First-principles data

crystal, symmetry, system, theory, surface formation energy [J/m^2]
monoclinic TaSbO5, "C2/c, #15", (110) surface, r2SCAN+rVV10, 1.4
rhombohedral YCu3Te3, "R-3, #148", (11-23) surface, r2SCAN, 0.2